wurtzite aluminum phosphide(11-20) surface, film 7.7 angstroms in thickness / GGA-PBEsol / electron affinity 4.1 eV
CaNiZnP2 (I-4m2, #119) / GGA-PBEsol / lattice constant a 3.860 Å / lattice constant c 10.37 Å
ZrPCl (P3m1, #156), two-dimensional structure, 2 ML / PBE+D3(BJ) (remark: doubtful) / ionization potential 5.1 eV
Bi2SSeTe (R3m), sheet, 2 layers / HSE06@PBE (remark: doubtful) / ionization potential 6.0 eV
MgZn2Se3 (P3m1), B substituting for Zn (site 2 of 2), 1 in 8 / GGA-PBEsol (remark: doubtful: the moment doesn't fit the electron count, so bands are partly filled on this k-mesh) / calculated widest gap near the Fermi level 1.060 eV / calculated gap between filled and empty levels 0.000 eV
GaAlInP3(11-20) surface (P3m1, #156), film 9.9 angstroms in thickness / GGA-PBEsol / mean distance to the nearest neighbour 2.371 Å / distance between the film's outermost nuclei 8.748 Å / shortest distance between two atoms 2.318 Å
Hf2ZrTiN4Br4 (Fmm2, #42) / HSEsol / calculated band gap 2.5 eV
WMoS2O2, two-dimensional structure / PBEsol+U / ionization potential 5.6 eV
Sn2Si3C4Ge (P3m1) / PET-OMat-S (machine-learned potential) (remark: without LO-TO splitting) / top optical phonon 792 cm⁻¹
WMoN2(10-10) surface (P-3m1, #164), film 4.9 angstroms in thickness / r2SCAN+D3(BJ) (remark: doubtful) / density of states within about 0.2 eV of the Fermi level 0.360 states/eV per atom
SrCd (Pm-3m, #221), Zr atom occupying a Sr lattice site, 6.25% Zr doping / GGA-PBE / density of states within about 0.4 eV of the Fermi level 0.766 states/eV per atom
HfZr2SnS8 (Cm, #8), two-dimensional structure, 2 ML / r2SCAN+D3(BJ) / ionization potential 6.8 eV
Ni3Fe, (111)-cut slab, t ≈ 8 Å, outermost Ni atoms replaced with Co / GGA-PBE / density of states within about 0.2 eV of the Fermi level 1.006 states/eV per atom / largest spin moment on one atom 2.817 μB
Y6InAlN8 (C2/m, #12), neutral Y vacancy defect (site 3 of 3), 32-atom supercell / HSE03 (remark: doubtful) / net spin moment of the cell 2.996 μB
WMoS2Se2 (P3m1), neutral S vacancy (next to 3 Mo), 24-atom cell, from the pure elements / PBE+D3(BJ) / defect formation energy 3.5 eV
high-temperature clinoenstatite (magnesium metasilicate) (C2/c, #15), (001)-oriented surface, film 5.0 angstroms in thickness / rigid-ion Morse (force field) / surface energy 1.5 J/m²
Hg2Sb2Te5 (P-3m1), neutral F interstitial, 36-atom cell, from the pure elements / PET-MAD-S 1.6 (machine-learned potential) (remark: doubtful: it includes the strain energy of another functional's geometry) / defect formation energy -1.6 eV
PtPdSi2(100) surface (Pmn21, #31), film 7.1 angstroms in thickness / GGA-PBEsol / mean distance to the nearest neighbour 2.376 Å / distance between the film's outermost nuclei 5.238 Å / shortest distance between two atoms 2.341 Å
TiGa3 (Pm-3m) / r²SCAN / density of states within about 0.2 eV of the Fermi level 0.516 states/eV per atom / mean Fermi velocity 6.154 10⁵ m/s
BiBr3 (C2/m), sheet, 2 layers / r2SCAN+D3(BJ) / calculated smallest direct gap 3.265 eV
Co3Tc (Pm-3m, #221) / GGA-PBE / density 10.05 g/cm³ / mean distance to the nearest neighbour 2.522 Å / lattice constant a 3.567 Å / mean distance from Tc to its 12 nearest neighbours 2.522 Å / mean distance from Co to its 12 nearest neighbours 2.522 Å
zinc silicon nitride(11-20) surface (R3m, #160), film 7.6 angstroms in thickness / SevenNet-l3i5 (machine-learned potential) / surface energy 1.1 J/m²
ZrPtSi (Pnma), neutral Si-on-Pt antisite, 24-atom cell, from the pure elements / PET-MAD-S 1.6 (machine-learned potential) / defect formation energy 1.8 eV
Mn2ZnAl (P4/mmm), (110) surface, 7.7 Å film / GGA-PBEsol / mean distance to the nearest neighbour 2.554 Å / distance between the film's outermost nuclei 5.882 Å / shortest distance between two atoms 2.527 Å